First-principles data

Boltzmann equation in r2SCAN, with Ga's mass set to 114.8 run on Mg2GaAsN4 (Pmn21), temperature: 300, mass of: Ga, mass: 114.8 finished: share of κ_lat due to interband phonon tunnelling at 300 K (r2SCAN, Boltzmann equation, mass substitution on one element) = 0.39 %, four-phonon contribution to the total scattering rate of heat-carrying phonons at 300 K with one element's mass modified (BTE, r2SCAN) = 2.1 %, phonon MFP at 50% κ_L accumulation at 300 K from the r2SCAN BTE with the atomic mass of one element modified = 315.9 nm, a-axis lattice thermal conductivity κ_lat at 300 K with mass substitution on one element (r2SCAN, phonon BTE) = 54.46 W m-1 K-1, κ_l,b (300 K, BTE, r2SCAN, mass substitution on one element) = 38.03 W m-1 K-1, κ_ph ∥ c (300 K, phonon BTE, DFT-r2SCAN, modified mass for one element) = 54.66 W m-1 K-1
Boltzmann equation in r2SCAN, with Cd's mass set to 65.4 run on ilmenite cadmium metastannate (R-3), temperature: 300, mass of: Cd, mass: 65.4 finished: share of κ_lat due to interband phonon tunnelling at 300 K (r2SCAN, Boltzmann equation, mass substitution on one element) = 2.97 %, four-phonon contribution to the total scattering rate of heat-carrying phonons at 300 K with one element's mass modified (BTE, r2SCAN) = 7.9 %, phonon MFP at 50% κ_L accumulation at 300 K from the r2SCAN BTE with the atomic mass of one element modified = 73.9 nm, a-axis lattice thermal conductivity κ_lat at 300 K with mass substitution on one element (r2SCAN, phonon BTE) = 10.29 W m-1 K-1, κ_l,b (300 K, BTE, r2SCAN, mass substitution on one element) = 10.29 W m-1 K-1, κ_ph ∥ c (300 K, phonon BTE, DFT-r2SCAN, modified mass for one element) = 6.66 W m-1 K-1
Boltzmann equation in r2SCAN+rVV10, with P's mass set to 74.9 run on ZnIn2SnP4 (I-42m), temperature: 300, mass of: P, mass: 74.9 finished: share of κ_lat due to interband phonon tunnelling at 300 K (r2SCAN, Boltzmann equation, mass substitution on one element) = 0.67 %, four-phonon contribution to the total scattering rate of heat-carrying phonons at 300 K with one element's mass modified (BTE, r2SCAN) = 10.5 %, phonon MFP at 50% κ_L accumulation at 300 K from the r2SCAN BTE with the atomic mass of one element modified = 335.5 nm, a-axis lattice thermal conductivity κ_lat at 300 K with mass substitution on one element (r2SCAN, phonon BTE) = 22.13 W m-1 K-1, κ_l,b (300 K, BTE, r2SCAN, mass substitution on one element) = 22.13 W m-1 K-1, κ_ph ∥ c (300 K, phonon BTE, DFT-r2SCAN, modified mass for one element) = 22.26 W m-1 K-1
Boltzmann equation in r2SCAN, with Be's mass set to 24.3 run on MgBe2As2 (P-3m1), temperature: 300, grain: 20, mass of: Be, mass: 24.3 finished: share of κ_lat due to interband phonon tunnelling at 300 K (r2SCAN, Boltzmann equation, mass substitution on one element) = 2.32 %, four-phonon contribution to the total scattering rate of heat-carrying phonons at 300 K with one element's mass modified (BTE, r2SCAN) = 8.9 %, phonon MFP at 50% κ_L accumulation at 300 K from the r2SCAN BTE with the atomic mass of one element modified = 18.0 nm, a-axis lattice thermal conductivity κ_lat at 300 K with mass substitution on one element (r2SCAN, phonon BTE) = 9.33 W m-1 K-1, κ_l,b (300 K, BTE, r2SCAN, mass substitution on one element) = 9.33 W m-1 K-1, κ_ph ∥ c (300 K, phonon BTE, DFT-r2SCAN, modified mass for one element) = 5.53 W m-1 K-1